DFT results

Within HSE06, a neutral Cu vacancy in tetragonal Pd$_3$AgCu$_2$ (P4/mmm) (simulation box of 24 atoms) (remark: doubtful) is found to have a N(E) within ~0.4 eV of E$_F$ of 0.521 states/eV per atom.
Within PET-OMAD-S (machine-learned potential), orthorhombic W$_2$AlInO$_8$ (Pmmm) (remark: doubtful: the cell and its end members may not have kept one structure) is found to have a ΔH$_{mix}$ relative to WAlO$_4$ (Pmmm) and WInO$_4$ (Pmmm) of 23.77 meV per atom.
A (010) slab of monoclinic MgCdZnTe$_3$ (Cm) (film 4.5 angstroms in thickness) was studied in r2SCAN, where its CBM depth below vacuum equals 2.97 eV.
Substitutional Ni on the Zn site in hexagonal SrPtZn (P$\bar{6}$m2) (substituted fraction x = 1/8) was studied in r2SCAN, where its length of lattice vector a equals 4.320 angstrom, its c-axis lattice parameter equals 4.343 angstrom, its average of the 3 shortest interatomic distances from the doping site equals 2.453 angstrom and its relative change in volume per atom equals -1.085 %.
Within WC, monoclinic MoRu$_6$ (C2/m) is found to have a N(E) within ~0.2 eV of E$_F$ of 1.083 states/eV per atom.
Within r²SCAN+D3(BJ), a neutral P-on-Ga antisite (site 4 of 5) in Ga5AlNP5 (Pm) (24-atom cell, from the pure elements) is found to have a ΔE$_f$ of 2.76 eV.
Within LDA, Hg substituting for In in Cu3In (P63/mmc) (1 in 6) (remark: doubtful: it includes the strain energy of another functional's geometry) is found to have a ΔE$_{sub}$ of 0.37 eV.
Within rVV10, a sheet of W3S4Te2 (Cm) (1 layer) is found to have an E$_f$ of -0.46 eV atom⁻¹.
A neutral Rh vacancy in tetragonal ZrIrRhIn (I$\bar{4}$m2) (32-atom host supercell, chemical potentials taken from the elemental phases) was studied in r²SCAN+D3(BJ)-ATM+SOC (remark: doubtful: it includes the strain energy of another functional's geometry), where its ΔE$_f$ equals 1.74 eV.
Within PBEsol, neutral H in an interstitial position in orthorhombic RbC (Pnma) (32-atom cell, Rb-rich growth conditions) is found to have a ΔE$_f$ of 0.93 eV.
A (100) slab of orthorhombic Ni$_2$AuZn (Pmmn) (film 10.6 angstroms in thickness) was studied in GAM, where its N(E) within ~0.2 eV of E$_F$ equals 0.926 states/eV per atom.
The (11-20) surface of Ti2CSb (R-3m) (8.0 Å film) was studied in HISS, where its calculated E$_{gap}$ equals 0.00 eV.
Within r2SCAN, substitutional Sn on the In site (site 2 of 2) in trigonal La$_9$In$_3$N$_2$ (P$\bar{3}$m1) (substituted fraction x = 1/6) is found to have a N(E) within ~0.4 eV of E$_F$ of 0.834 states/eV per atom.
A neutral N vacancy (site 3 of 4) in monoclinic ScIn$_6$AlN$_8$ (C2/m) (32-atom host supercell, chemical potentials taken from the elemental phases) was studied in r2SCAN, where its ΔE$_f$ equals 2.86 eV.
trigonal TaNbMoP$_3$ (P3m1) was studied in r2SCAN, where its length of lattice vector a equals 3.298 angstrom and its c-axis lattice parameter equals 9.801 angstrom.
Substitutional Zr on the Ac site in orthorhombic AcScO$_3$ (Imma) (substituted fraction x = 1/8) was studied in OFR2 (remark: doubtful: it includes the strain energy of another functional's geometry), where its ΔE$_{sub}$ equals 3.27 eV.
Within PBEsol, a neutral Ta-on-Nb antisite (site 2 of 6) in Ta2Nb6AsP7 (Pm) (32-atom cell) is found to have a calculated occupied-unoccupied gap of 0.000 eV.
When NiSi (Pnma) is measured, the work function is 4.84 eV. A (001) slab of B20 NiSi (P2$_1$3) (film 8.9 angstroms in thickness) was studied in BLYP, where its vacuum work function equals 4.21 eV.
Substitutional Rh on the Ti site in cubic Ti$_3$Sn (Pm$\bar{3}$m) (substituted fraction x = 1/24) was studied in HSE06, where its ΔE$_{sub}$ equals -0.57 eV.
tetragonal HfNb$_4$N$_5$ (I4/m) was studied in r²SCAN+SOC, where its N(E) within ~0.2 eV of E$_F$ equals 0.308 states/eV per atom.
Within r2SCAN, a neutral Ag vacancy (site 5 of 7) in trigonal Au$_3$Ag$_7$In$_2$ (P3m1) (simulation box of 48 atoms) is found to have an average nearest-neighbor outward relaxation at the defect site of -0.034 angstrom and a maximum atomic displacement in the host lattice of 0.077 angstrom.
Substitutional Au on the Pt site in hexagonal Pt$_2$Ni$_3$Cu$_5$ (P$\bar{6}$m2) (doped with 25% gold) was studied in HISS, where its maximum atom-resolved spin moment equals 1.262 Bohr magnetons.
Within PBEsol, the (010) surface of WMo2Ge6 (Immm) (8.2 Å film) is found to have a surface energy of 1.71 J/m2.
Within r2SCAN, a (001) slab of orthorhombic YbPdZn (Pnma) (film 7.8 angstroms in thickness) is found to have a vacuum work function of 2.76 eV.
Within PBEsol, orthorhombic Zr$_4$Co$_3$Rh$_3$Ni$_6$ (Fmmm) is found to have a volume of 13.2 Å³ per atom.
A two-dimensional crystal of monoclinic CdPSe$_2$S (C2/m) (layer count 1) was studied in r²SCAN+D3(BJ)-ATM, where its E$_f$ equals -0.43 eV atom⁻¹.
The (010) surface of Ba3Cu2O5 (Immm) (6.1 Å film) was studied in HSE06, where its IP equals 3.87 eV.
Within r2SCAN, a (100) slab of orthorhombic Pb$_4$SnTe$_5$ (Immm) (film 6.8 angstroms in thickness) is found to have a ⟨d$_{NN}$⟩ of 3.161 angstrom, a slab thickness between the outermost nuclei of 4.558 angstrom and a shortest interatomic distance of 3.074 angstrom.
Substitutional Ni on the Zn site in triclinic ZnIn$_2$S$_2$Se$_2$ (P1) (substituted fraction x = 1/5) was studied in PET-OMat-S (machine-learned potential), where its ΔE$_{sub}$ equals 1.77 eV.
Within HSE12, substitutional P on the S site in monoclinic Y$_5$Se$_5$S$_2$ (C2/m) (substituted fraction x = 1/6) is found to have a N(E) within ~0.4 eV of E$_F$ of 0.107 states/eV per atom.
Substitutional S on the O site (4-fold site) in tetragonal Ti$_3$O$_4$ (I4/mmm) (substituted fraction x = 1/20) was studied in SevenNet-0 (machine-learned potential), where its ΔE$_{sub}$ equals 3.25 eV.
The (110) surface of ScCoCuIn (F-43m) (4.4 Å film) was studied in MACE-MPA-0 (machine-learned potential), where its surface energy equals 1.10 J/m2.